Computed values

With r²SCAN, we obtain for O at a vacancy trap on the Ta sublattice of TaB2 [P6/mmm] (O coordinated by 2 B) (remark: the real crystal is probably full of vacancies, unlike this ideal one) a shortest oxygen-boron distance of 1.44 Å, a distance from O to the nearest occupied ideal B lattice site of 1.36 Å and an O displacement from the center of the nearest Ta vacancy of 1.4 Å.